{"formula": "ZnMgSeTe", "sg": "Cc, No. 9", "xc": "LDA+U", "hole effective mass (harmonic mean over directions) [m₀]": 0.362}
{"formula": "TaRbOBr4", "sg": "C2, No. 5", "xc": "HSE06+D3(BJ)", "remark": "doubtful", "hole effective mass (harmonic mean over directions) [m₀]": 1.353}
{"formula": "BiIn2AgI6", "sg": "R3, No. 146", "xc": "PBEsol", "hole effective mass (harmonic mean over directions) [m₀]": 1.006, "Hill shear modulus [GPa]": 3.84, "Young's modulus (Voigt–Reuss–Hill average) [GPa]": 10.88, "elastic stiffness c11 [GPa]": 28.39, "elastic stiffness c12 [GPa]": 22.77}
{"formula": "NaIrTe2", "sg": "P-3m1", "xc": "LDA (VWN)", "hole effective mass (harmonic mean over directions) [m₀]": 0.493}
{"formula": "AlGa2BAs4", "sg": "P-42m, No. 111", "xc": "r2SCAN", "hole effective mass (harmonic mean over directions) [m₀]": 0.189, "Hill shear modulus [GPa]": 56.76, "Young's modulus (Voigt–Reuss–Hill average) [GPa]": 139.2, "elastic stiffness c11 [GPa]": 144.4, "elastic stiffness c12 [GPa]": 56.64}
{"formula": "I8Br3Cl", "sg": "P1", "xc": "r2SCAN+D3(BJ)", "hole effective mass (harmonic mean over directions) [m₀]": 2.196, "highest zone-center phonon frequency of the computed cell [cm^-1]": 226.0, "I2Br–I2Cl mixing energy (P1 endmembers as reference) [meV/atom]": 3.542}
{"formula": "Ca2AlNO2", "sg": "Cmc21", "xc": "HSE06", "remark": "doubtful", "hole effective mass (harmonic mean over directions) [m₀]": 4.716}
{"formula": "K2CdGeO4", "sg": "I-4", "xc": "vdW-DF-C09", "remark": "doubtful", "hole effective mass (harmonic mean over directions) [m₀]": 4.333}
{"formula": "TaGaBaO5", "sg": "C2/c, No. 15", "xc": "LDA", "hole effective mass (harmonic mean over directions) [m₀]": 2.713}
{"formula": "Al2SiGeTe6", "sg": "Cm", "xc": "TASK", "hole effective mass (harmonic mean over directions) [m₀]": 0.356}
{"formula": "Zn3Se2Te", "sg": "P3m1, No. 156", "xc": "optPBE-vdW", "hole effective mass (harmonic mean over directions) [m₀]": 0.183, "Hill shear modulus [GPa]": 23.45, "Young's modulus (Voigt–Reuss–Hill average) [GPa]": 60.70, "elastic stiffness c11 [GPa]": 85.71, "elastic stiffness c12 [GPa]": 33.11}
{"formula": "TiHfN2Br2", "sg": "P2/m, No. 10", "xc": "HSE06+D3(BJ)", "hole effective mass (harmonic mean over directions) [m₀]": 0.886, "Hill shear modulus [GPa]": 29.30, "Young's modulus (Voigt–Reuss–Hill average) [GPa]": 76.56, "highest zone-center phonon frequency of the computed cell [cm^-1]": 743.8, "TiNBr–HfNBr mixing energy (R-3m endmembers as reference) [meV/atom]": 18.00, "ν_VRH": 0.306}
{"formula": "Ca2NaKI2Br4", "sg": "Amm2, No. 38", "xc": "r2SCAN+D4", "remark": "doubtful", "hole effective mass (harmonic mean over directions) [m₀]": 1.141}
{"formula": "Cd3PbSeTe3", "sg": "Pmm2, No. 25", "xc": "r2SCAN", "remark": "doubtful", "hole effective mass (harmonic mean over directions) [m₀]": 0.922}
{"formula": "Bi4Ir4SeS3", "sg": "R3, No. 146", "xc": "r2SCAN", "hole effective mass (harmonic mean over directions) [m₀]": 0.397, "highest zone-center phonon frequency of the computed cell [cm^-1]": 321.4, "IrBiSe–IrBiS mixing energy (P213 endmembers as reference) [meV/atom]": 7.641}
{"formula": "ScAgSe2", "sg": "I-42d, No. 122", "xc": "PBEsol", "hole effective mass (harmonic mean over directions) [m₀]": 1.143, "Hill shear modulus [GPa]": 6.66, "Young's modulus (Voigt–Reuss–Hill average) [GPa]": 19.22, "elastic stiffness c11 [GPa]": 60.16, "elastic stiffness c12 [GPa]": 49.62}